Computed values

When the H(i)–C(Si) complex in 4H-SiC (4H polytype, charge 0, spin 1/2, on the hexagonal site of Si, about Cs symmetry, nucleus: C with 4 Si at 1.88 to 1.89 Å, 4.35 Å from the atom with the most spin, mean of 2 alike) is calculated with r²SCAN on HSE06 geometries (remark: in a test radical the isotropic part was over 25% off the all-electron value), the isotropic ¹³C hyperfine coupling a is 21.0 MHz and the axial ¹³C hyperfine coupling b (A∥ = a + 2b) is 1.67 MHz.